Simulation summary

- baddeleyite-type HfO2, C_O-Mg_Hf pair, charge -2, at a 3-fold site of O, C1 symmetry, atom: the defect's C, with 1 O and 3 Hf as neighbours: PBEsol at r2SCAN's lattice Einstein frequency along the stiffest axis (all other atoms fixed) 753 cm⁻¹
- 4H-SiC in P6_3mc, no. 186, point defect O_C, 4H polytype, charge 0, Cs symmetry, atom: the defect's O, with 2 Si as neighbours: PBEsol at r2SCAN's lattice Einstein frequency along the stiffest axis (all other atoms fixed) 727 cm⁻¹
- alpha-quartz SiO2, S_O-F_i pair, charge 0, C1 symmetry, atom: the defect's F, with 1 Si as neighbours: PBEsol at r2SCAN's lattice Einstein frequency along the stiffest axis (all other atoms fixed) 673 cm⁻¹
- Si, Pt_Si-H_i pair, charge +1, Cs symmetry, atom: the defect's H, with 1 Pt and 1 Si as neighbours: DFT-r2SCAN (remark: the structure may be metastable in r2SCAN; may depend on the cell's size and k-points) Einstein frequency along the stiffest axis (all other atoms fixed) 1765 cm⁻¹, ν̃_E (intermediate-stiffness axis, all other atoms fixed) 889 cm⁻¹, Einstein wavenumber along the softest principal axis (all other atoms fixed) 422 cm⁻¹